First-principles data

DFT-PBEsol predicts that a (110)-oriented surface of AlSb (10.9 Å thick) has an ionization energy of 4.9 eV. Experiment gives it an ionisation energy of 5.22 eV (single crystal, (110) face, 2e+17 carriers per cm³, 300 K, p-type, photoemission threshold).